{"formula": "C6 Co3 Lu1 Sc2", "sg": "C2", "xc": "PBEsol", "K_0 [GPa]": 194}
{"formula": "Ru5Pt", "sg": "P-62m", "xc": "PBEsol", "K_0 [GPa]": 340}
{"formula": "Mg3TaNb2N6", "sg": "C2/m", "xc": "PET-OMat-S (machine-learned potential)", "K_0 [GPa]": 207}
{"formula": "Al1 In1 N4 Sc2", "sg": "R3m", "xc": "MACE-MPA-0 (machine-learned potential)", "K_0 [GPa]": 196}